{"formula": "monoclinic gallium oxide", "case": "N in an interstitial position, +2 charge state, S = 1/2, symmetry close to C1", "xc": "HSE", "integrated spin density summed over all Ga sites [electrons]": 0.03, "integrated spin density summed over all N sites [electrons]": 0.63, "integrated spin density summed over all O sites [electrons]": 0.34}
{"formula": "α-gallium nitride", "case": "pair made of H in an interstitial position and a missing N atom, q = +1, S = 1/2, approximate Cs symmetry", "xc": "HSE", "remark": "this charge is never the stable one", "integrated spin density summed over all Ga sites [electrons]": 0.52, "integrated spin density summed over all H sites [electrons]": 0.16, "integrated spin density summed over all N sites [electrons]": 0.32}
{"formula": "InGaZnO₄ (IGZO)", "sg": "P2/m", "case": "N in an interstitial position, Ga and Zn arranged in rows, +2 charge state, total spin 1/2, symmetry close to Cs", "xc": "DD-PBE0 on HSE06 geometries", "integrated spin density summed over all Ga sites [electrons]": 0.00, "integrated spin density summed over all In sites [electrons]": 0.01, "integrated spin density summed over all N sites [electrons]": 0.68, "integrated spin density summed over all O sites [electrons]": 0.31, "integrated spin density summed over all Zn sites [electrons]": 0.01}
{"formula": "zinc-blende GaP", "sg": "F-43m", "case": "vacancy of Ga, charge -2, spin 1/2, about C3v symmetry", "xc": "PBEsol on HSE06 geometries", "integrated spin density summed over all Ga sites [electrons]": 0.12, "integrated spin density summed over all P sites [electrons]": 0.89}